First-principles data

We ran r²SCAN+rVV10 on a surface Si atom (bonded to 3 Si, and to Cl of the adsorbate; 0.3 Å below the adsorbate-free surface's top heavy atom; one of 2 alike) beside reacted MoOCl4 (split into Cl2MoO (on Si) and 2 × Cl (on Si)) on clean Si(100)-p(2×2) surface with asymmetric dimers (surface coverage 0.85 nm⁻²) (remark: other products may be lower) and found that its smallest bond length d(Si–Si) is 2.35 Å, its longest Si-Si bond distance is 2.42 Å and its silicon–chlorine bond distance to the adsorbate is 2.07 Å.